First-principles data

[HSE06 + spin-orbit coupling] CsAuSe3 (#15): intrinsic conductivity normalised by the scattering time τ along the axis of highest σ at 900 K = 0.00019 ×10¹⁸ per Ω m s, second-largest eigenvalue of the σ/τ tensor at zero doping and 900 K = 0.00013 ×10¹⁸ per Ω m s, undoped σ/τ along the least conducting axis at 900 K = 8.1e-05 ×10¹⁸ per Ω m s
[r2SCAN + spin-orbit coupling] Sr2CaBi2 (#164) (remark: The undoped crystal's own electrons and holes change the coefficient by 10 μV/K or more up to 10¹⁸ per cm³ at 600 K and up to 10¹⁹ at 900 K, and the second set's often at heavier doping and lower temperature too. Those values hang on the gap, and on giving electrons and holes the same relaxation time. r2SCAN usually makes a gap too narrow. HSE06 gives these bands a gap of 0.32 eV): undoped a-axis Seebeck coefficient at 300 K = -620 uV/K, undoped a-axis Seebeck coefficient at 600 K = -376 uV/K, undoped a-axis Seebeck coefficient at 900 K = -285 uV/K, undoped c-axis Seebeck coefficient at 300 K = 168 uV/K, undoped c-axis Seebeck coefficient at 600 K = 158 uV/K, undoped c-axis Seebeck coefficient at 900 K = 127 uV/K